- Ag3 Bi2 K1 Rb2 [R3̄m]: r2SCAN+rVV10 shifted to the HSE06 gap n(0) 2.99, ε∞ 8.96, n at 589 nm 4.28, long-wavelength Δn 0.192, birefringence Δn at 589 nm 0.604, E_onset (direct absorption, α = 1/μm) 1.80 eV
- Al1 Bi1 Ge1 O5 [Pbam]: r²SCAN unsigned quadrupole coupling constant (QCC) of Al 2.61 MHz, highest nuclear quadrupole resonance frequency of aluminum 0.727 MHz, EFG Vzz (Ge) 3.12 ×10²¹ V/m², (Vxx − Vyy)/Vzz at the Ge site 0.46, unsigned quadrupole coupling constant (QCC) of Ge 14.8 MHz, highest nuclear quadrupole resonance frequency of germanium 2.42 MHz